When cubic LiTiIrSn (F-43m, cubic) is calculated with DFT (PBEsol), the single-crystal elastic constant C44 is 101.2 GPa, the polycrystalline Poisson's ratio ν (Hill average) is 0.298, the longitudinal sound velocity v_l (polycrystalline) is 5.053 km/s, the polycrystalline shear wave velocity is 2.712 km/s and the θ_D from the mean sound velocity is 364.0 K. We ran MACE-MPA-0 (machine-learned potential) on tetragonal Ni₂CuZn₅ (I4/mmm, tetragonal) and found that its single-crystal elastic constant C44 is 80.51 GPa, its polycrystalline Poisson's ratio ν (Hill average) is 0.330, its longitudinal sound velocity v_l (polycrystalline) is 4.634 km/s, its polycrystalline shear wave velocity is 2.334 km/s and its θ_D from the mean sound velocity is 333.2 K.